Computed values

[optB88-vdW] (100)-oriented monoclinic ordered InP0.6As0.4 surface in C2, 9.4 Å thin film: VBM depth below vacuum = 4.65 eV
[TASK] tetragonal BiAuPd14 in P4/mmm, neutral vacant palladium site (site 1 of 5), 32-atom simulation cell: average DOS within approximately ±0.4 eV of the Fermi level = 1.180 states/eV per atom
[BEEF-vdW] (100)-oriented orthorhombic CoRuTi2Si2 surface in Pmn21, 3.8 Å thin film: average DOS within approximately ±0.2 eV of the Fermi level = 0.844 states/eV per atom
[r²SCAN] rhombohedral Pt10Na3Si5 in R32, gold replacing platinum (site 1 of 3), on 1 of 20 sublattice sites: a-axis lattice constant = 10.25 angstrom, lattice parameter c = 10.15 angstrom, mean distance between the dopant and its 3 nearest neighbours = 2.658 angstrom, relative variation of the volume per atom = 0.976 %
[MGGAC] (010)-oriented monoclinic Mg3Se2Te surface in Cc, 13.0 Å thin film: computed energy band gap = 3.85 eV
[r²SCAN] cubic Rh7V in Fm-3m, neutral vacant rhodium site (next to 10 Rh and 2 V), 32-atom simulation cell: average DOS within approximately ±0.4 eV of the Fermi level = 1.096 states/eV per atom
[r²SCAN] triclinic SrGe2O5 in P-1, antimony replacing germanium (site 1 of 3), on 1 of 8 sublattice sites (remark: doubtful): substitution energy E_sub = 2.07 eV
[optPBE-vdW] wurtzite ZnSe in P63mc, carbon replacing selenium, on 1 of 18 sublattice sites (remark: doubtful): substitution energy E_sub = 5.42 eV
[LDA] (110)-oriented tetragonal Rh4Ir surface in I4/m, 12.7 Å thin film (remark: doubtful: it includes the strain energy of another functional's geometry): specific surface energy = 3.42 J/m^2
[HISS] hexagonal VCaGe3 in P63/mmc: computed energy band gap = 0.00 eV
[vdW-DF3-opt1] Co2Ge3, (010)-oriented film, ~10 Å thick, outermost Ge replaced by Al: electron work function = 4.63 eV
[PET-MAD-S 1.6 (machine-learned potential)] Sr2CuO3 in Immm, Si substituting for Cu, 1 in 5: substitution energy E_sub = -2.90 eV
[mBEEF] Al3Sc2Ge2, (100)-oriented film, ≈10-Å-thick layer with the outermost Al substituted by Ga, indices in the ordered crystal's lattice basis: electron work function = 4.21 eV
[GGA-PBEsol] triclinic In4Pd4Mg5 in P-1, neutral magnesium-on-indium antisite defect, 26-atom supercell, elemental reference states (remark: doubtful): E_f = -0.27 eV
[r²SCAN] SrPd2Sb in Pnma, (100) surface, 3.9 Å film: electron work function = 3.38 eV
[rev-vdW-DF2] trigonal Sn2HfSe6 in P-31m, two-dimensional crystal, thickness of 3 layers: VBM depth below vacuum = 6.13 eV
[HSE06] SrLa2Ag2Al7 in C2/m, neutral La vacancy, 36-atom cell, from the pure elements (remark: doubtful: it includes the strain energy of another functional's geometry): E_f = 2.84 eV
[AM05] rhombohedral Ga2ZnRhSc4 in R-3m, neutral gallium-on-rhodium antisite defect, 32-atom simulation cell: average DOS within approximately ±0.4 eV of the Fermi level = 0.570 states/eV per atom
[GGA-PBEsol] monoclinic Bi4Rh in C2/m, neutral vacant rhodium site, 30-atom simulation cell: average DOS within approximately ±0.4 eV of the Fermi level = 0.542 states/eV per atom
[HSEsol+SOC] RbMgSb in P4/nmm, (100) surface, 17.0 Å film: computed minimum direct band gap = 1.370 eV
[rev-vdW-DF2] PtSnS4 in C2/m: bulk elastic modulus = 44 GPa
[HSEsol] K2Pd3Te4 in Fmmm, (001) surface, 6.7 Å film: VBM depth below vacuum = 3.91 eV
[LDA] hexagonal Pd2ZrSb in P63/mmc, germanium replacing antimony, on 1 of 8 sublattice sites (remark: doubtful: it includes the strain energy of another functional's geometry): substitution energy E_sub = -0.03 eV
[GGA-PBEsol] trigonal Sn4Pb2Se5Te in P3m1, neutral vacant selenium site (site 4 of 5), 36-atom supercell, elemental reference states: E_f = 2.03 eV